Calculated properties

At the v2-sregTM level, a (110)-oriented cubic MgYPdAg surface (space group F-43m) (21.6 Å film) shows an E$_{vac}$ − E$_{F}$ of 3.5 eV.
At the HSE12s level, a (010)-oriented monoclinic Zr$_{2}$CoSi$_{2}$ surface (space group C2/m) (3.8 Å film) shows an E$_{vac}$ − E$_{F}$ of 4.2 eV.